First-principles data

Ca₂SiTe₄ (space group I4̄2m) by LDA (remark: doubtful: the cell is unstable against strain in DFT) → c11 30.82 GPa, c12 7.55 GPa, c13 5.50 GPa, c33 10.91 GPa, c44 -5.99 GPa
Pd3AuInSn (space group P3m1) by SevenNet-l3i5 (machine-learned potential) → c11 155.8 GPa, c12 127.2 GPa, c13 97.76 GPa, c33 172.5 GPa, c44 7.14 GPa
Al₃BN₂Sb₂ (space group P3m1) by MACE-MPA-0 (machine-learned potential) (remark: doubtful: the cell is unstable against strain in DFT) → c11 117.5 GPa, c12 51.36 GPa, c13 9.04 GPa, c33 89.78 GPa, c44 -27.55 GPa
Ca2CuO2F2 (space group I4/mmm) by PBEsol (remark: doubtful: the cell is unstable against strain in DFT) → c11 220.1 GPa, c12 66.93 GPa, c13 51.28 GPa, c33 208.6 GPa, c44 -98.02 GPa
Sr2BaBN3 (space group P4/mmm) by PET-OMAD-S (machine-learned potential) (remark: doubtful: the cell is unstable against strain in DFT) → c11 101.4 GPa, c12 38.69 GPa, c13 33.56 GPa, c33 151.4 GPa, c44 -17.28 GPa
NbRuZn (space group P63/mmc) by MACE-MPA-0 (machine-learned potential) (remark: doubtful: the cell is unstable against strain in DFT) → c11 230.1 GPa, c12 242.2 GPa, c13 109.3 GPa, c33 370.5 GPa, c44 11.75 GPa
Au3Ge (space group Pm-3m) by PET-OMAD-S (machine-learned potential) → c11 106.9 GPa, c12 113.5 GPa, c44 -14.06 GPa
Ba₃Bi₂O₅Se (space group P4/mmm) by SevenNet-0 (machine-learned potential) (remark: doubtful: the cell is unstable against strain in DFT) → c11 149.9 GPa, c12 41.54 GPa, c13 22.60 GPa, c33 73.26 GPa, c44 -19.57 GPa